Calculated properties

Formula & System & Functional & Mean distance from Be to 4 O neighbours (for the defect's Be) [Å] \\
\hline
low quartz (silica) & beryllium-on-silicon substitution, charge state -2, C2 symmetry & PBEsol at r2SCAN's lattice & 1.628 \\